Computed values

PBEsol+DMFT gives Ni2PtAg3Bi6 in #148 a largest lasting moment of a d shell in the paramagnet of 0.047 μB, a largest instantaneous moment of a d shell of 0.956 μB and a mass enhancement of the quasiparticles of 1.102.

PET-OMat-S (machine-learned potential) predicts that Ag2B2Te3Se in #5 has a shear modulus (Hill average) of 23.27 GPa, a Young's modulus (Hill average) of 61.31 GPa, a highest zone-centre vibration of the computed cell of 526.5 cm⁻¹, a Poisson's ratio (Hill average) of 0.317, a longitudinal speed of sound in a polycrystal of 3.735 km/s and a transverse speed of sound in a polycrystal of 1.932 km/s.

vdW-DF2 predicts that Rb2HgSe in Fm-3m has a calculated band gap of 1.79 eV.

MACE-MPA-0 (machine-learned potential) gives Ti3Cu in Fm-3m a bulk modulus of 102 GPa.

BLYP gives TiCuAg in I4mm a magnetic moment of 0.15 μB per atom.

MS-PBEl gives Cr4Ru in #87 a density of states within about 0.2 eV of the Fermi level of 1.069 states/eV per atom.

r²SCAN gives Rb4H4TeS3 in #1 (same cell size and shape as K4H4TeS3) a static dielectric constant of 6.2.

rMS-RPBEl gives CdSO4 in #31 (same cell size and shape as MgSO4) a calculated smallest direct gap of 4.477 eV.

HSE06 gives CaAuGe in #194 (same cell size and shape as CaPtGe) a density of states within about 0.2 eV of the Fermi level of 0.615 states/eV per atom.

r2SCAN+D3(BJ) gives Cd3Zn2Se2Te3 in #160 a calculated band gap of 0.85 eV.

r²SCAN predicts that LiNbO3-type ZnGeO3 has a lowest optical phonon at the zone centre (negative if imaginary) of 125.9 cm⁻¹, a mean lattice thermal conductivity at 300 K of 10.70 W/(m K), a lattice thermal conductivity across the c axis at 300 K of 10.52 W/(m K), a lattice thermal conductivity along the c axis at 300 K of 11.05 W/(m K) and a mean lattice thermal conductivity at 300 K with a single isotope of each element of 10.91 W/(m K).

LDA gives PdNiO2 in #166 (+1% biaxial strain parallel to (0001), zero out-of-plane strain) a calculated band gap of 0.00 eV.

r²SCAN predicts that PbSnSeTe in #25 has a volume of 31.4 Å³ per atom.

HSE06+BSE gives YSi2TaO8 in #119 a binding energy of the lowest direct exciton of 0.833 eV, an energy of the lowest bright exciton of 4.417 eV and a refractive index at 589 nm with excitons of 2.059.

r²SCAN predicts that SrRhIrGe2 in #119 has a calculated band gap of 0.00 eV.

HSE06 predicts that Sr6Bi3IBr2 in #12 ((001) plane strained biaxially by +3%) has a calculated smallest direct gap of 1.364 eV, an energy relative to the unstrained cell of 9.869 meV/atom and a mean in-plane stress, positive in tension of 1.292 GPa.

HSE06 predicts that WO3 in #60 (+1% axial strain in the [100] direction) has a calculated band gap of 2.85 eV. In the lab, unstrained WO3 (γ, monoclinic I) shows a band gap of 2.6 eV (298 K).

SevenNet-0 (machine-learned potential) predicts that Ga5AlP2As4 in #146 (remark: without LO-TO splitting) has a highest zone-center phonon of 364 cm⁻¹.

PBEsol gives La2HfZrO7 in #8 a static dielectric constant of 11.7.

evGW0@r2SCAN predicts that NaNCO in #63 has a calculated smallest direct gap of 8.821 eV.

r²SCAN gives FeIn3 in #136 (same cell size and shape as RuIn3) (remark: without LO-TO splitting) a highest zone-center phonon of 231 cm⁻¹.

r²SCAN gives Cs2Li4AsSb in #25 a volume of 29.5 Å³ per atom.

PBEsol predicts that BaCaZn in #123 has a volume of 34.4 Å³ per atom.

HSE06 predicts that Sr3BN3 in #123 has a calculated smallest direct gap of 1.371 eV.